1. ZrPtGe [Pnma], (001) surface, 11.5 Å film: MACE-MPA-0 (machine-learned potential) surface energy per unit area 1.84 J/m²
2. ordered Hf0.25Zr0.5Ti0.25O2 [Imm2, no. 44], (100) face, film thickness 10.1 Å: r2SCAN meta-GGA (remark: doubtful: a label or description may not fit the structure that was computed) surface energy per unit area 1.15 J/m²
3. FeIr2Pt [I-4m2], (100) surface, 7.6 Å film: DFT (PBEsol) surface energy per unit area 2.84 J/m²
4. ordered Sc0.5Ga0.5N [Cm, no. 8], (010) face, film thickness 8.4 Å: DFT (PBEsol) surface energy per unit area 1.44 J/m²
5. LaYAg2 [Fm-3m, no. 225], (110) face, film thickness 7.8 Å: SOGGA (remark: doubtful: it includes the strain energy of another functional's geometry) surface energy per unit area 1.02 J/m²
6. yttrium scandate [Pnma, no. 62], (001) face, film thickness 8.1 Å: SevenNet-l3i5 (machine-learned potential) surface energy per unit area 1.28 J/m²
7. V4Rh [C2/m, no. 12], (001) face, film thickness 13.1 Å: DFT (PBEsol) surface energy per unit area 3.13 J/m²
8. BeZn4S3Te2 [R3m, no. 160], (11-20) face, film thickness 5.9 Å: PET-OMat-S (machine-learned potential) surface energy per unit area 0.17 J/m²
9. SrCa5S6 [C2/m, no. 12], (010) face, film thickness 12.1 Å: rev-vdW-DF2 (remark: doubtful: it includes the strain energy of another functional's geometry) surface energy per unit area 1.14 J/m²
10. V4CrIr5 [P4/mmm, no. 123], (110) face, film thickness 7.6 Å: r2SCAN+rVV10 (remark: doubtful: it includes the strain energy of another functional's geometry) surface energy per unit area 3.67 J/m²
11. Sr3Ti2O6 [I4/mmm, no. 139], (101) face, film thickness 7.6 Å: HSE06 hybrid DFT (remark: doubtful: it includes the strain energy of another functional's geometry) surface energy per unit area 0.96 J/m²
12. silver aluminum diselenide [P42/m, no. 84], (101) face, film thickness 4.3 Å: r2SCAN meta-GGA surface energy per unit area 0.39 J/m²
13. LaIrZn [Pnma, no. 62], (001) face, film thickness 12.3 Å: r2SCAN+SOC (remark: doubtful: it includes the strain energy of another functional's geometry) surface energy per unit area 1.21 J/m²
14. DyCuOSe [P4/nmm, no. 129], (100) face, film thickness 3.8 Å: DFT (PBEsol) (remark: not the ground state) surface energy per unit area 0.66 J/m²
15. Ti4RhPd [P4/mmm, no. 123], (101) face, film thickness 11.6 Å: r2SCAN meta-GGA surface energy per unit area 2.29 J/m²
16. PtAl4Ge [P4/mmm], (101) surface, 3.4 Å film: BLYP (remark: doubtful: it includes the strain energy of another functional's geometry) surface energy per unit area 0.69 J/m²
17. RhSnTe [P21/c, no. 14], (001) face, film thickness 12.0 Å: HSE06 hybrid DFT (remark: doubtful: it includes the strain energy of another functional's geometry) surface energy per unit area 0.84 J/m²
18. WIr [P4/mmm, no. 123], (110) face, film thickness 5.8 Å: HSE06 hybrid DFT (remark: doubtful: it includes the strain energy of another functional's geometry) surface energy per unit area 3.98 J/m²
19. ZrPt6Zn5 [Cmmm, no. 65], (010) face, film thickness 12.0 Å: vdW-DF2 (remark: doubtful: it includes the strain energy of another functional's geometry) surface energy per unit area 0.83 J/m²
20. CoAg2Cu2 [I4/mmm, no. 139], (001) face, film thickness 9.0 Å: GAM (remark: doubtful: it includes the strain energy of another functional's geometry) surface energy per unit area 0.66 J/m²
21. RbScTe2 [R-3m, no. 166], (11-20) face, film thickness 10.6 Å: r2SCAN meta-GGA surface energy per unit area 0.40 J/m²
22. Sc2CuGe2 [C2/m], (010) surface, 4.0 Å film: MACE-MPA-0 (machine-learned potential) surface energy per unit area 1.30 J/m²
23. aluminium phosphide [P42/mnm, no. 136], (001) face, film thickness 11.7 Å: DFT (PBEsol) surface energy per unit area 0.92 J/m²
24. VPd5Au2 [I4/mmm, no. 139], (100) face, film thickness 3.9 Å: r2SCAN meta-GGA (remark: doubtful: it includes the strain energy of another functional's geometry) surface energy per unit area 1.52 J/m²